compound; symmetry; case; method; result
FeSe; -; 2D sheet, +1% equibiaxial in-plane strain; MACE-MPA-0 (machine-learned potential); "E(ε) − E(0) 1.160 meV per atom; average in-plane stress (tensile positive) 0.555 N/m"
InGa3Se3S; P3m1; (0001) plane strained biaxially by -0.8%; SevenNet-l3i5+D3(BJ) (machine-learned potential); "E(ε) − E(0) 1.038 meV per atom; mean in-plane stress (negative in compression) -0.840 GPa"